First-principles data

At the harmonic transition-state theory on RPBE//rev-vdW-DF2 level, the bond scission step SiH3N(C(CH3)(NCH(CH3)2))(CH(CH3)2)(a) → SiH2N(C(CH3)(NCH(CH3)2))(CH(CH3)2)(a) + H(a) on the Co(0001) facet (remark: the path may rise further; it probably has a faster way to split; only an estimate, as no saddle converged; further bonds break past the saddle) shows a log10 of the site-normalized backward rate constant in s⁻¹ at unit coverages, 300 °C of -0.9 and a log10 of the reaction probability per gas-surface collision at 300 °C of -17.4.
According to r2SCAN, a substitutional potassium dopant (K_{Si}) in diamond cubic Si [Fd-3m] (neutral, 1 unpaired electron, K relaxed off the site) (remark: rough, as an atom is too loosely held to be harmonic) has an on-site spring constant k_min of potassium in the most compliant direction of 1.9 eV/Å², a K self-force constant in the principal direction of intermediate stiffness of 4.1 eV/Å² and a maximum principal value of the onsite force-constant tensor Φ_ii of the potassium atom of 6.0 eV/Å².
According to r2SCAN, polar orthorhombic (Pca21) HfO2 with Sr on 3.12% of the cation sites and Ta on 6.25% of the cation sites (stress-free, one quasi-random Hf29Ta2SrO64 cell, lowest unconstrained path found for polarization reversal in 32 formula units) (remark: not checked against measurements) has a barrier height for polarization switching of 62.7 meV per formula unit.
According to RPA@PBEsol//r2SCAN+rVV10, the reaction HF(g) → HF(surface, split or whole) on HF/α-Al2O3(1-102) adsorption system (1.6 molecules nm⁻², initially clean surface) (1.22 nm² cell) (remark: not checked against measurements) has an average reaction energy from zero to this coverage of -2.10 eV.
According to harmonic transition-state theory on RPBE//rev-vdW-DF2, CH3C(C)NH(ads) → CH3CNH(ads) + C(ads) on Pt(111) has a log10(k_1/s⁻¹), forward step, T = 200 °C of 1.3, a log10(k_1/s⁻¹), forward step, T = 300 °C of 3.3, a log10(k_1/s⁻¹), forward step, T = 400 °C of 4.7 and a log10 of the site-normalized backward rate constant in s⁻¹ at unit coverages, 300 °C of 2.9.
According to r2SCAN, interstitial H near the interface of amorphous SiO2 on β-Ga2O3(010) (5.3 Å into the β-Ga2O3 from interface 2, bonded to 1 O at charge +1, bonded to 1 O at charge -1, Fermi level at the VBM of β-Ga2O3, against H2 molecules) (remark: one site in one model; the H stays a proton, with its electrons on the stack's own atoms; not checked against measurements) has a formation energy, charge state -1 of 4.46 eV.
According to RPBE//r2SCAN+rVV10, the reaction H2(g) + Cl* → H* + HCl(g) (exchange with a surface group; the molecule's H atom bonds to the surface group's Cl atom, and the rest of the molecule stays on the surface) at a surface Ga atom on otherwise clean GaSb(110) (a neighbouring Sb bears H, 1.58 nm² cell) (remark: not checked against measurements) has a barrier height referenced to the adsorbed state of 1.02 eV, an apparent activation energy (TS relative to the separated reactants) of 1.07 eV, an E_a,rev (from adsorbed products) of 0.19 eV and an effective energy barrier including the desorption step (largest climb from any state to any later state) of 1.07 eV.
According to r2SCAN+rVV10, a top Mg atom (originally bonded to 5 O) carrying 2 Cl and 1 THF (the surface has 2 H on its O atoms) on bare MgO(100) (1.41 nm² cell) (remark: a state may be metastable) has a q_Bader(Mg) of 1.75 e, a summed ligand Bader charge of -1.73 e, an outward displacement Δz of the magnesium atom of 1.17 Å, a d_min(Mg–surface) of 2.02 Å and a number of unbroken bonds between the Mg atom and the surface of 2.
According to r2SCAN+rVV10 with HSE06 band edges, a chromium-on-tungsten substitution (Cr_{W}) in 2H-WS2 [P6_3/mmc] (remark: unreliable, as a larger cell changes the relaxation energy greatly; this method missed its lab check on levels) has a Franck–Condon shift for hole capture at charge -1 of 0.12 eV.
At the r2SCAN+rVV10 level, a surface Hf atom (bonded to 6 O; 2.1 Å below the adsorbate-free surface's top heavy atom) beside reacted Ta(NtBu)(NEt2)3 (turned into C16H40N4Ta (with H from the slab, on O)) on hydroxylated monoclinic HfO2(-111), with 2.3 terminal OH and 2.3 bridging OH per nm² (coverage 0.57 per nm²) (remark: other products may be lower) shows a shortest Hf–O bond of 2.03 Å and a d_max(Hf–O) of 2.15 Å.
According to r2SCAN+rVV10, a surface F atom (bonded to Al; accepting an H bond from O; level with the adsorbate-free surface's top heavy atom) beside intact adsorbed acetic acid on AlN(0001) surface with three F atoms per four surface Al atoms (coverage 1.00 per nm²) (remark: the slab has an unscreened polarization field; a bond of the surface opens) has a length of the F–Al bond of 1.72 Å and a H-to-acceptor distance in the hydrogen bond received from oxygen of 1.51 Å.
At the binary-encounter-Bethe (BEB) theory on G0W0 levels//ωB97X-D3(BJ) level, gaseous Rh(C5Me5)(cod) (name: (1,5-cyclooctadiene)(pentamethylcyclopentadienyl)rhodium) (remark: not checked against measurements) shows a total electron ionization cross section at 8 eV of 0.574 Å², a total electron ionization cross section at 10 eV of 2.68 Å², a total electron ionization cross section at 12 eV of 5.49 Å², a total electron ionization cross section at 15 eV of 12.0 Å², a total electron ionization cross section at 20 eV of 24.7 Å² and a total electron ionization cross section at 30 eV of 42.4 Å².
At the HSE06-D3(BJ)//r2SCAN+rVV10 level, the reaction Hf* + 4 F* + 4 Si(CH3)3(OCH3)(g) → Hf vacancy + Hf(OCH3)4(g) + 4 SiF(CH3)3(g) at a top Hf atom (originally bonded to 6 F) on amorphous HfF4 (1.39 nm² cell) (remark: r2SCAN+rVV10 missed its lab check on which materials etch; one site of one small amorphous model) shows an energy of the overall reaction per atom removed of 2.39 eV.
According to ωB97M-V/C-PCM//B3LYP-D4, the oxidative attack of aqueous HO2⁻ on the Si–Ge bond of the Si(OH)3–Ge(SiH3)3 cluster model of SiGe (3 further explicit waters, etchant at 1 mol/L, multistep oxidation) (remark: this method missed its lab check; another path, with a much lower barrier, may be taken instead; ωB97M-V's barriers for Ge and SiGe are far above those from measured etch rates) has a Gibbs energy of activation at 25 °C taken as the largest increase from the reactants or any preceding minimum of 52.4 kJ/mol and a log10 k (Eyring, per bond, k in s⁻¹, 25 °C, 1 M etchant) of 3.6.
According to rev-vdW-DF2, a 5-atom Ni nanocluster on β-Si3N4(10-10) whose surface holds 4.5 NH2 and 4.5 NH per nm² (lowest form found, unreacted with the surface) (remark: the same calculation in r2SCAN+rVV10 missed its lab check; may include a change of the surface itself; an atom lies within the surface; rests on an intact structure that is metastable against reacting with the surface) has a per-atom dissociation energy of the supported cluster into isolated adatoms of 1.17 eV and an adatom detachment energy (one atom, final state an isolated adatom) of 1.92 eV.
At the optB88-vdW//rev-vdW-DF2 level, the reaction CO2* → CO* + O* on Si-terminated tetragonal MoSi2(112) precovered with 9.7 CO per nm² (1.24 nm² cell) (remark: the same calculation in rev-vdW-DF2 missed its lab check on clean surfaces' barriers; the surface itself rearranges; the layer rearranges into a lower form than its reference; an adsorbed state may be short-lived; the layer has a lower arrangement that the search missed; the layer rearranges into a higher form than its reference, and a lower one may exist; may include a further rebuilding of the surface; the products may have a lower form, or attract; the top lies below the separated reactants or products) shows a reverse activation barrier from the separately adsorbed products of -0.34 eV.
At the rev-vdW-DF2 level, H2* + I* → HI* + H* on Al3Sc(111) (Al/Sc termination, precovered with 6.0 I per nm²) (1.16 nm² cell) (remark: this method missed its lab check on clean surfaces' barriers; the barrier may be too high, as the path starts above the reactants' lowest state) shows an E_TS − E_IS, with the reactants adsorbed separately as the initial state of 1.11 eV and a reverse activation barrier from the separately adsorbed products of 0.44 eV.
At the harmonic transition-state theory on RPBE//rev-vdW-DF2 level, the reaction Ti(N(CH3)2)2Cl2* → Ti(N(CH3)2)2Cl* + Cl* on Si-terminated C54-TiSi2(111) precovered with 17.6 Ti per nm² (1.36 nm² cell) (remark: the program warned about an electronic state; an adsorbed state may be short-lived; it may split as it lands; may be too fast, as any rise to the separated fragments isn't counted) shows a log10(k_1/s⁻¹), forward step, T = 200 °C of 12.1, a log10(k_1/s⁻¹), forward step, T = 300 °C of 12.4 and a log10(k_1/s⁻¹), forward step, T = 400 °C of 12.5.
According to PBEsol + Landauer transport, W substituting for Ni at the (101) twin boundary in MnP-type NiSi (0.99 solute atoms per nm²) (remark: the same calculation in r2SCAN missed its lab check on pure metals' clean boundaries; a lower structure may exist; may not be converged) has an increase in resistance-area product over the clean boundary of 0.31 fΩ m², a resistance-area product of 1.92 fΩ m², a ⟨R⟩, average electron reflection probability of 54.8 % and a Landauer conductance per unit cross-sectional area of 0.2857 ×10¹⁵ S/m².
At the binary-encounter-Bethe (BEB) theory on G0W0 levels//ωB97X-D3(BJ) level, gaseous ReO2(OMe) (name: methoxodioxorhenium) (remark: not checked against measurements) shows a total electron ionization cross section at 70 eV of 12.3 Å², a total electron ionization cross section at 100 eV of 12.4 Å², a total electron ionization cross section at 200 eV of 10.4 Å², a total electron ionization cross section at 500 eV of 6.42 Å² and a total electron ionization cross section at 1000 eV of 3.97 Å².
At the r2SCAN level, a copper-on-germanium substitution (Cu_{Ge}) in tetragonal GeO2 (net spin 2 μB at charge -1 and 1 μB at charge -2) (remark: such values missed their lab check) shows a luminescence band width at 0 K for capture of a hole by the defect with charge -2 of 0.55 eV.
According to ωB97M-V//ωB97X-D3(BJ), the bimolecular gas-phase exchange ZrCl4 + Al(C2H5)3 → Zr(C2H5)Cl3 + Al(C2H5)2Cl (remark: not checked against measurements) has a ΔG of reaction at 100 °C and 1 bar of -4.8 kJ/mol, a ΔG of reaction at 200 °C and 1 bar of -7.3 kJ/mol, a ΔG of reaction at 300 °C and 1 bar of -9.9 kJ/mol and a ΔG of reaction at 400 °C and 1 bar of -12.5 kJ/mol.
According to HSE06 on r2SCAN geometries, cubic SrTiO3 (Pm-3m) doped with Ta on 12.5% of the Ti sites (2.1×10²¹ cm⁻³) (periodic array of neutral dopants, at the undoped r2SCAN lattice, no spin-orbit coupling) (remark: not checked against measurements; forms that distort the whole host were lower) has a zone-folding-corrected Fermi velocity ratio v_F(doped)/v_F(undoped band) of 1.07, an unfolded-band spectral weight at k_F of 98 %, a Ta-projected weight of the band at E_F of 7.1 % and a projected weight of the undoped band on the atom to be replaced, at the Fermi surface of 12 %.
According to PBEsol ΔSCF on r2SCAN+rVV10 geometries, a Si atom (in H7NSi3; bonded to 3 H and N) of reacted trisilylamine (split into H7NSi3 (on N) and 2 × H (on Ga)) on bare GaN (10-10) substrate (coverage 1.01 per nm²) (remark: not checked against measurements; other products may be lower) has a ΔBE(Si 2p3/2) vs. Si bonded to 3 H and N in SiH3(NSi2H6)(g) of -0.58 eV.